Computed values

monoclinic hafnium oxide, N–Cu complex (N_{O}–Cu_{i}), charge +1, spin 1/2, on the O site with 3 Hf at a mean 2.08 Å, about C1 symmetry, nucleus: O with 1 Cu at 1.95 Å and 3 Hf at 2.15 to 2.19 Å, 1.95 Å from the atom with the most spin, mean of 2 alike / r²SCAN on HSE06 geometries / ¹⁷O quadrupolar coupling constant CQ: -3.20 MHz / ∫(ρ↑ − ρ↓) dV over the atom's Voronoi cell: 0.109 electrons